Computed values

Q: What does DFT-r2SCAN give for the (0 0 1) surface of ordered Mg$_{0.25}$Hg$_{0.25}$Zn$_{0.5}$S (I$\bar{4}$)?
A: The surface energy is 0.51 J/m2.

Task: estimate the r²SCAN+rVV10 result for the (0001) surface of InScS$_3$ (R3m) (remark: may be polar).
Answer: surface energy 0.27 J/m2

Task: estimate the r²SCAN+rVV10 result for the (1 0 0) surface of HgC$_4$F$_6$ (P$\bar{1}$).
Answer: surface energy 0.14 J/m2

Task: estimate the DFT-r2SCAN result for the (0 0 1) surface of HgAg$_2$GeS$_4$ (I$\bar{4}$2m) (remark: may be polar).
Answer: surface energy 0.91 J/m2